First-principles data

PET-MAD-S 1.6 (machine-learned potential) predicts that CsNa2VO4 [I-42m] has an elastic constant C44 of 12.77 GPa, a Poisson's ratio (Hill average) of 0.323, a longitudinal speed of sound in a polycrystal of 4.388 km/s, a transverse speed of sound in a polycrystal of 2.245 km/s and an elastic Debye temperature of 293.3 K.
mBEEF predicts that MgPb2Sn2Te5 [R3m] has an electron effective mass of 0.15 electron masses.